Formula, Space group, Case, Theory, Result
LuScSe₂BrCl, #25, using the LuScS₂BrCl cell parameters, SevenNet-l3i5+D3(BJ) (machine-learned potential), lowest zone-center optical phonon frequency (negative if imaginary) 33.87 1/cm
K₂PtSb₂, #63, -, optPBE-vdW, mean atomic volume 33 Å3/atom